## TaNb$_{2}$Mo (space group #216)
r2SCAN results
ΔE$_{f}$: -0.07 eV per atom

## LaCeGeSi (space group #38)
r2SCAN results
ΔE$_{f}$: -0.84 eV per atom

## SbO(PO$_{4}$) (space group #70)
r2SCAN results
ΔE$_{f}$: -1.89 eV per atom

## Cs2KGdF6 (space group I4/m)
r2SCAN results
ΔE$_{f}$: -3.55 eV per atom

## KLiMgS2 (space group C2/m)
r2SCAN results
ΔE$_{f}$: -1.55 eV per atom

## Cu$_{5}$Au (space group #123)
r2SCAN results
ΔE$_{f}$: 0.01 eV per atom

## Mn$_{2}$CrGeS$_{6}$ (space group #146)
r2SCAN results
ΔE$_{f}$: -0.72 eV per atom

## La$_{2}$CoAgZn (space group #123)
r2SCAN results
ΔE$_{f}$: -0.14 eV per atom